Computed values

orthorhombic CuInTeS (I2_12_12_1, no. 24), (011) slab, outermost layer Cu, subsurface S, from the bulk band edges / r2SCAN+rVV10 / electron affinity: 4.80 eV
stannite Cu2HgSiTe4, (101) slab, outermost layer a half-occupied layer of Hg, subsurface Te, from the bulk band edges / r2SCAN+rVV10 / electron affinity: 4.21 eV
monoclinic Mg(ClO4)2·2H2O (C2/m, no. 12), (20-1) slab, outermost layer 2 H, subsurface O, from the bulk band edges / HSE06 / electron affinity: 1.25 eV
chalcopyrite CuInS2 (I-42d, no. 122), (001) slab, outermost layer a half-occupied layer of CuIn, subsurface 2 S, from the bulk band edges / HSE06 / electron affinity: 3.68 eV; vs lab value: CuInS2 (chalcopyrite, I-42d): electron affinity = 4.04 eV
AgZnScF6 (P-31c), (0001) surface, ending in half a plane of Ag over 3 F, from the bulk band edges / r2SCAN / electron affinity: 3.31 eV
rhombohedral BaSiF6 (R-3m, no. 166), (01-12) slab, outermost layer a half-occupied layer of F, subsurface 2 F and BaSi, from the bulk band edges / HSE06 / electron affinity: 0.13 eV
C (Fd-3m), (100) surface, ending in C over C, from the bulk band edges / r2SCAN / electron affinity: 1.67 eV; vs lab value: electron affinity = 0.8 eV (diamond, (100) face, approximate value)
Yb2MgS4 thiospinel, (110) slab, outermost layer 0.5 S (out of YbS2), subsurface YbMgS2, from the bulk band edges / r2SCAN / electron affinity: 6.50 eV
cubic PtSnTe (P2_13, no. 198), (100) slab, outermost layer SnTe, subsurface 2 Pt, from the bulk band edges / HSE06 / electron affinity: 4.63 eV
monoclinic Sr2CrMoO6 (C2/m, no. 12), (20-1) slab, outermost layer a half-occupied layer of Cr, subsurface 2 O, from the bulk band edges / r2SCAN+U / electron affinity: 2.37 eV
monoclinic ordered Sc0.125Ga0.875N (Cm, no. 8), (021) slab, outermost layer ScGa3N4, subsurface Ga4N4, from the bulk band edges / HSE06 / electron affinity: 2.17 eV
monoclinic CaV2O6 (C2/m, no. 12), (20-1) slab, outermost layer O, subsurface V, from the bulk band edges / r2SCAN / electron affinity: 5.72 eV
Cd2Ge2AsP3 (C2), (100) surface, ending in half a plane of AsP over CdGe, from the bulk band edges / r2SCAN / electron affinity: 4.38 eV
orthorhombic KClO3 (Pnma, no. 62), (010) slab, outermost layer O, subsurface KClO, from the bulk band edges / HSE06 / electron affinity: 0.72 eV
orthorhombic LiLa2HO3 (Immm, no. 71), (101) slab, outermost layer a half-occupied layer of LiO, subsurface O, from the bulk band edges / HSE06 / electron affinity: 2.00 eV
tetragonal Ba3Zr2Se7 (I4/mmm, no. 139), (101) slab, outermost layer a half-occupied layer of Ba, subsurface Se, from the bulk band edges / HSE06 / electron affinity: 3.83 eV
orthorhombic DyAgSe2 (P2_12_12_1, no. 19), (001) slab, outermost layer Se, subsurface DyAg, Se and Se, from the bulk band edges / HSE06 (remark: 4f levels left out) / electron affinity: 4.34 eV
ilmenite MgTiO3, (10-14) slab, outermost layer O, subsurface 2 O, from the bulk band edges / r2SCAN / electron affinity: 3.59 eV
rhombohedral Zn2P2Se6 (R-3, no. 148), (10-11) slab, outermost layer Se, subsurface Zn, from the bulk band edges / HSE06 / electron affinity: 3.79 eV
CuSb2F12 (P-1), (010) surface, ending in 2 F (out of 6 F) over Sb, 4 F (out of 6 F) and Cu, from the bulk band edges / r2SCAN+rVV10 / electron affinity: 8.33 eV
monoclinic HfSi2O6 (C2/c, no. 15), (100) slab, outermost layer 2 O, subsurface Si and O, from the bulk band edges / r2SCAN / electron affinity: 2.56 eV
BaMg2O3 (Immm), (101) surface, ending in half a plane of Ba over O, from the bulk band edges / r2SCAN / electron affinity: -0.46 eV
monoclinic Sr3WO6 (P2_1/c, no. 14), (001) slab, outermost layer O, subsurface 2 Sr, from the bulk band edges / r2SCAN / electron affinity: 1.22 eV
BiAl2S4 (P4/nnc), (110) surface, ending in half a plane of Bi over S, from the bulk band edges / r2SCAN / electron affinity: 2.70 eV
rhombohedral ordered Ga0.5Al0.5Sb (R3m, no. 160), (01-18) slab, outermost layer GaAlSb2, subsurface GaAlSb2, from the bulk band edges / HSE06 / electron affinity: 3.93 eV
Ag2Al2Se3S (C2), (20-1) surface, ending in Se over Al, from the bulk band edges / r2SCAN / electron affinity: 4.20 eV
Tutton salt Tl2Zn(SO4)2·6H2O, (001) slab, outermost layer H (out of OH2), subsurface a half-occupied layer of H, OH (out of OH2), 2 O, H, Tl, O, SH, O, O, H, ZnO2, H, O, O, SH, O, Tl, H, 2 O, OH2, 2 H, OH2 and 2 O, from the bulk band edges / r2SCAN / electron affinity: 1.63 eV
double perovskite Ca3WO6, (001) slab, outermost layer O, subsurface Ca, from the bulk band edges / HSE06 / electron affinity: 1.37 eV
rhombohedral BaZr(BO3)2 (R-3c, no. 167), (0001) slab, outermost layer a half-occupied layer of Ba, subsurface BO3, from the bulk band edges / HSE06 / electron affinity: -0.84 eV
Ba5Ta4O15 (P-3m1), (01-11) surface, ending in BaO over Ba, from the bulk band edges / HSE06 / electron affinity: 0.38 eV
CaZnSbF (P4/nmm), (101) surface, ending in Ca over ZnF, from the bulk band edges / HSE06 / electron affinity: 2.25 eV
orthorhombic BiInS3 (Pnma, no. 62), (102) slab, outermost layer S, subsurface Bi, from the bulk band edges / r2SCAN+rVV10 / electron affinity: 4.44 eV